## RbCuMgTe2 (Cmme, orthorhombic)
r²SCAN+rVV10 results
volume: 32.0 Å³ per atom